Simulation summary

formula	symmetry	functional	bulk modulus B_0 [GPa]
YScIn2N4	R-3m	MACE-MPA-0 (machine-learned potential)	136
Ta2TiVC4	C2/m	PET-OMAD-S (machine-learned potential)	282